First-principles data

## La2Cu4AlSn3 (C222), In substituting for Sn (4-fold site), 1 in 9
MACE-MPA-0 (machine-learned potential) results
substitution energy: 0.3 eV

## Sr-La-In compound SrLaIn, (10$\bar{1}$0)-oriented slab, with a thickness of about 10 Å
PBEsol results
lattice constant a: 5.622 Å
lattice constant b: 7.221 Å
mean distance to the nearest neighbour: 3.273 Å
height between the outermost atoms: 8.143 Å

## In3Ga2P4Sb (Cm)
r2SCAN results
volume: 25 Å³/atom

## Ga, (010)-oriented slab, roughly 12 Å in thickness, outermost Ga sites occupied by Al
r2SCAN results
work function: 4.4 eV

## MgAc$_{2}$O$_{4}$ (magnesium actinium oxide) (I4/mmm), (100) surface, 5.9 Å slab
r²SCAN+D4 results
ionization potential: 3.4 eV

## Mg-Cu-Al compound Mg$_{2}$CuAl (P4mm), (110) surface, 4.2 Å slab
MACE-MPA-0 (machine-learned potential) results
surface energy: 0.8 J/m2

## V-Mo-Ru compound V$_{3}$Mo$_{2}$Ru (P4/mmm), (101) surface, 11.4 Å slab
r2SCAN results
mean distance to the nearest neighbour: 2.529 Å
distance between the film's outermost nuclei: 10.20 Å
shortest distance between two atoms: 2.426 Å

## Ca$_{3}$AuSn$_{3}$Ge$_{2}$ (calcium gold tin germanide) (P31m), Sc replacing Ca ($\mathrm{Sc_{Ca}}$), 1 of 9 replaced
PET-OMat-S (machine-learned potential) results
substitution energy: 0.5 eV